Simulation summary

ZrSSe (space group I212121, No. 24); PBE; volume 35 Å3/atom